rev-vdW-DF2 gives AgPd3Hf2 (space group P4mm, tetragonal) a density of states within about 0.4 eV of the Fermi level of 0.414 states/eV per atom.

r2SCAN+rVV10 predicts that SnZn2Mg3 (space group P4/mmm, tetragonal) (remark: doubtful) has a density of states within about 0.4 eV of the Fermi level of 0.310 states/eV per atom.

GAM gives Sn4Ge7Si (space group P3m1) (-2% biaxial strain in the (0001) plane) a density of states within about 0.4 eV of the Fermi level of 0.165 states/eV per atom.

r²SCAN gives Sn2Ge4Si3C3 (space group P1, triclinic) a density of states within about 0.4 eV of the Fermi level of 0.108 states/eV per atom, a highest zone-centre vibration of the computed cell of 610.0 cm⁻¹ and an energy of mixing from Ge2SiC and Sn2SiC in the R3m structure of 22.65 meV/atom.

GGA-PBEsol gives Ga4Mo2Ti5Hf (space group C2/m, monoclinic) (+1.6% (001) biaxial strain) a density of states within about 0.4 eV of the Fermi level of 0.618 states/eV per atom, an energy relative to the unstrained cell of 6.525 meV/atom and a mean in-plane stress, positive in tension of 4.082 GPa.

HISS gives Ba2Sr3Pd (space group C2/m) a density of states within about 0.4 eV of the Fermi level of 0.841 states/eV per atom.

HSE06 gives 9R-RuBaO3 (uniaxially strained by +1.6% along [0001], zero transverse strain) a density of states within about 0.4 eV of the Fermi level of 0.366 states/eV per atom, an energy relative to the unstrained cell of 2.911 meV/atom and a uniaxial stress, positive in tension of 4.194 GPa.

r2SCAN+rVV10 predicts that PbSnCu4Te6 (space group Cm, monoclinic) has a density of states within about 0.4 eV of the Fermi level of 0.350 states/eV per atom.

GGA-PBEsol gives Ta2MoWN4 (space group Amm2) a density of states within about 0.4 eV of the Fermi level of 0.391 states/eV per atom, a shear modulus (Hill average) of 207.2 GPa, a Young's modulus (Hill average) of 524.8 GPa, a highest zone-centre vibration of the computed cell of 630.3 cm⁻¹, an energy of mixing from Mo3WN4 and Ta3WN4 in the P-6m2 structure of 0.169 meV/atom and a Poisson's ratio (Hill average) of 0.266.

vdW-DF2 gives In4CuAg (space group P4/mmm, tetragonal) a density of states within about 0.4 eV of the Fermi level of 0.475 states/eV per atom.

r2SCAN+SOC predicts that PdCl3F (space group Cm, monoclinic) has a density of states within about 0.4 eV of the Fermi level of 0.551 states/eV per atom and an energy of mixing from PdF4 and PdCl4 in the I41md structure of 14.96 meV/atom.

AM05 predicts that Au2Pd3Sr (space group Cmmm, orthorhombic) (remark: doubtful: the average over energy may be far from the value at the Fermi level itself, and can even change the other way) has a density of states within about 0.4 eV of the Fermi level of 0.562 states/eV per atom.

r²SCAN predicts that Pt2Mo2Ti3Hf (space group I4mm, tetragonal) has a density of states within about 0.4 eV of the Fermi level of 0.649 states/eV per atom, a highest zone-centre vibration of the computed cell of 298.1 cm⁻¹ and an energy of mixing from Hf2MoPt and Ti2MoPt in the P4/mmm structure of 17.35 meV/atom.

HSE06 predicts that Zn3Ir6Mo2Cr (space group Cmmm, orthorhombic) has a density of states within about 0.4 eV of the Fermi level of 0.382 states/eV per atom, a highest zone-centre vibration of the computed cell of 281.3 cm⁻¹ and an energy of mixing from MoIr2Zn and CrIr2Zn in the P4/mmm structure of 1.075 meV/atom.

HSE06+D3(BJ) gives NbW3Se7Te (space group P3m1) a density of states within about 0.4 eV of the Fermi level of 0.196 states/eV per atom.

HSE06+D3(BJ) predicts that PtHfSe2Te2 (space group Cm, monoclinic) has a density of states within about 0.4 eV of the Fermi level of 0.135 states/eV per atom.

r²SCAN predicts that GaCe3N (space group Pm-3m, cubic) has a density of states within about 0.4 eV of the Fermi level of 1.539 states/eV per atom, a spin polarisation near the Fermi level of 56.87 % and a largest spin moment on one atom of 0.772 μB.

LDA predicts that AlIn5N3P3 (space group P3m1, trigonal) has a density of states within about 0.4 eV of the Fermi level of 0.067 states/eV per atom.

GGA-PBEsol predicts that Bi2Te2SeS (space group P-1, triclinic) (at the lattice parameters of Sb2Te2SeS) has a density of states within about 0.4 eV of the Fermi level of 0.484 states/eV per atom.

GGA-PBEsol gives Zn2Au2CaSr (space group C2/m, monoclinic) a density of states within about 0.4 eV of the Fermi level of 0.550 states/eV per atom and a highest zone-centre vibration of the computed cell of 197.4 cm⁻¹.

GGA-PBEsol predicts that PtMn3As (space group P-4m2, tetragonal) has a density of states within about 0.4 eV of the Fermi level of 0.765 states/eV per atom and a highest zone-centre vibration of the computed cell of 306.5 cm⁻¹.

r2SCAN+SOC gives Rh2IrSi2 (space group C2/m, monoclinic) a density of states within about 0.4 eV of the Fermi level of 0.234 states/eV per atom.

GGA-PBEsol gives FeTi (space group R-3m) a density of states within about 0.4 eV of the Fermi level of 0.469 states/eV per atom, a shear modulus (Hill average) of 102.7 GPa, a Young's modulus (Hill average) of 265.0 GPa, a highest zone-centre vibration of the computed cell of 292.2 cm⁻¹, a Poisson's ratio (Hill average) of 0.290 and a longitudinal speed of sound in a polycrystal of 7.061 km/s.

r²SCAN gives Mn2PdNiLa2Ge4 (space group C222, orthorhombic) a density of states within about 0.4 eV of the Fermi level of 0.394 states/eV per atom, a spin polarisation near the Fermi level of 7.92 %, a shear modulus (Hill average) of 52.77 GPa, a Young's modulus (Hill average) of 134.6 GPa, a highest zone-centre vibration of the computed cell of 244.1 cm⁻¹ and a largest spin moment on one atom of 3.879 μB.

GGA-PBEsol predicts that TiZrN2 (space group C2/m, monoclinic) has a density of states within about 0.4 eV of the Fermi level of 0.418 states/eV per atom and a highest zone-centre vibration of the computed cell of 622.9 cm⁻¹.

r²SCAN gives CuZnSc4Mg4 (space group Cmmm, orthorhombic) a density of states within about 0.4 eV of the Fermi level of 0.827 states/eV per atom and a highest zone-centre vibration of the computed cell of 267.6 cm⁻¹.

AM05 predicts that Y2InSc3O6 (space group C2/m) has a density of states within about 0.4 eV of the Fermi level of 0.352 states/eV per atom.

AM05 predicts that Nb2Co3Rh3 (space group Fmmm) has a density of states within about 0.4 eV of the Fermi level of 0.937 states/eV per atom.

rev-vdW-DF2 predicts that La2AsSb (space group R-3m) has a density of states within about 0.4 eV of the Fermi level of 0.202 states/eV per atom.

PBEsol+SOC predicts that ZrTiV2S8 (space group C2/m) has a density of states within about 0.4 eV of the Fermi level of 0.541 states/eV per atom, a largest spin moment on one atom of 0.932 μB and a largest orbital moment on one atom, in size of 0.021 μB.

LDA gives PdNi5Ti2 (space group I4/mmm, tetragonal) a density of states within about 0.4 eV of the Fermi level of 0.893 states/eV per atom.

r²SCAN gives Nb2Ru (space group P4/mmm) a density of states within about 0.4 eV of the Fermi level of 0.889 states/eV per atom and a highest zone-centre vibration of the computed cell of 269.3 cm⁻¹.